Simulation summary

SCAN+rVV10 predicts that indium zirconium chloride (In2ZrCl6) in P-3m1 has a me* of 0.91 m_e.
PBEsol+D3(BJ) gives an isolated sheet of InSe (indium(II) selenide) (+1.6% uniaxial strain along a shortest lattice vector) a me* of 0.17 m_e.